First-principles data

crystal, system, functional, remark, "Cu 2p3/2 binding energy (referenced to the Fermi level, calibrated to one measured line) [eV]", ΔBE(Cu 2p3/2) vs. the substrate peak [eV]
bare Cu(111), "surface Cu atom (bonded to 9 Cu, and to Ti of the adsorbate; level with the adsorbate-free surface's top heavy atom; Cu-Cu 2.46 to 2.54 Å, Cu-adsorbate Ti 2.61 Å; one of 2 alike) beside the adsorbed product of the step Ti(NMe2)3* → Ti(NMe2)2* + NMe2* (earlier: Ti(NMe2)4 dissociates at its bond to NMe2), coverage 1.14 per nm²", RPBE ΔSCF on r²SCAN+rVV10 geometries, "its lab check passed, but had no case like this; the product may have lower forms", 932.81, 0.00